DFT (PBEsol) gives diffusion of the pair of substitutional Ag and a vacancy on Al sites along the Σ3 (112)[1-10] symmetric tilt grain boundary in L12 Al3Sc (remark: not checked against measurements) a segregation energy referenced to the identical defect in bulk Al3Sc (negative values favor segregation) of -0.14 eV.